Within r2SCAN, Hf2InTe4 (No. 10) is found to have a Hf-site bond length averaged over the 6 nearest neighbours of 2.898 Å.